Calculated properties

[BLYP] SnGe₇Si₄ [P3m1], neutral missing germanium atom (site 2 of 7), cell size N_atoms = 36: total magnetization of the cell = 0.021 Bohr magnetons, largest single-site spin moment (m_max) = 0.002 Bohr magnetons